{"formula": "Er(SeO3)Cl", "sg": "Pnma", "case": "(101) surface, ending in O (out of SeO) over Se (out of SeO) and Cl", "xc": "r2SCAN", "remark": "4f levels left out", "calculated band gap energy at the crystal face [eV]": 4.22}
{"formula": "Ca₂ScWO₆ (010) surface", "sg": "P2₁/c, #14", "case": "O-terminated, with O and Ca beneath", "xc": "r2SCAN+U", "calculated band gap energy at the crystal face [eV]": 1.04}
{"formula": "TlErS2", "sg": "R-3m", "case": "(10-14) surface, ending in S over TlEr", "xc": "r2SCAN+rVV10", "remark": "4f levels left out", "calculated band gap energy at the crystal face [eV]": 1.59}
{"formula": "NaHSeO₄ (011) surface", "sg": "P2₁/c, #14", "case": "O-terminated, with O and O beneath", "xc": "r2SCAN", "calculated band gap energy at the crystal face [eV]": 4.24}
{"formula": "Mg₂SeS (101̄1) surface", "sg": "R3̄m, #166", "case": "terminated by half a plane of S, with Mg beneath", "xc": "r2SCAN", "calculated band gap energy at the crystal face [eV]": 2.66}
{"formula": "C₄H₆HgN₈ (001) surface", "sg": "I4₁/a, #88", "case": "terminated by half a plane of Hg, with N, 2 N (out of N₂H), CN, H (out of N₂H), H, H, C, half a plane of Hg and N beneath", "xc": "r2SCAN+rVV10", "calculated band gap energy at the crystal face [eV]": 3.57}
{"formula": "YAg(CO₃)₂ (221̄) surface", "sg": "C2/c, #15", "case": "O-terminated, with O and 2 O beneath", "xc": "r2SCAN", "calculated band gap energy at the crystal face [eV]": 3.38}
{"formula": "Rb2KNiF6", "sg": "I4/mmm", "case": "(101) surface, ending in half a plane of K over Rb", "xc": "r2SCAN+U", "calculated band gap energy at the crystal face [eV]": 1.15}
{"formula": "Zn2InPN4", "sg": "Pmn21", "case": "(110) surface, ending in In over N", "xc": "r2SCAN", "calculated band gap energy at the crystal face [eV]": 1.55}
{"formula": "Bi₃In₅S₁₂ (101̄) surface", "sg": "C2/m, #12", "case": "S-terminated, with S and In beneath", "xc": "r2SCAN", "calculated band gap energy at the crystal face [eV]": 0.58}
{"formula": "SrTi(PO₄)₂ (100) surface", "sg": "C2/c, #15", "case": "terminated by half a plane of Sr, with O beneath", "xc": "r2SCAN", "calculated band gap energy at the crystal face [eV]": 3.08}
{"formula": "KAuS5", "sg": "Ibam", "case": "(100) surface, ending in 4 S over S", "xc": "r2SCAN", "calculated band gap energy at the crystal face [eV]": 1.98}